Simulation summary

optB88-vdW//rev-vdW-DF2 predicts that atomic hydrogen adsorbed on ruthenium (0001) with hydrogen preadsorbed at 7.5 atoms/nm² (slab cell with a surface area of 1.59 nm²) (remark: the same calculation in rev-vdW-DF2 missed its lab check on clean surfaces; the clean surface's cell may differ in width) has a change in adsorption energy from the clean surface (positive if weaker) of 0.05 eV.

rev-vdW-DF2 gives MoCl₅ adsorbed on Mo(110) with an B precoverage of 23.2 nm⁻² (slab cell with a surface area of 1.12 nm²) (remark: this method missed its lab check on clean surfaces; an adsorbed state may be short-lived; it may split as it lands; it binds differently on the clean surface) a change in adsorption energy from the clean surface (positive if weaker) of 5.02 eV.